[LAK on r²SCAN geometries] InGaZnO₄ in the amorphous state, H atom (neighbours In at 1.79 Å (which has 5 O), In at 2.18 Å (5 O); nearest O at 2.76 and 2.79 Å) at an O vacancy holding two H (charge +2; as one H on metal and a hydroxyl; the missing O was bonded to 3 In and 1 Zn; nearest metals In at 2.0 Å, In at 2.3 Å, In at 2.4 Å, Zn at 2.4 Å and Zn at 3.0 Å) (remark: such values missed their lab check, which had only other elements; a learned potential made the glass): quadrupole coupling C_Q of ²H = 0.059 MHz, field-gradient asymmetry η = 0.08